* cubic strontium difluoride (No. 225): PBEsol ε(0) 7.1 [experiment: static permittivity 6.48]
* HfO2 (P42/nmc), at 2.5 GPa: PBE (remark: doubtful) ε(0) 101.8 [experiment: HfO2 (phase not stated) at ambient pressure: static permittivity 24]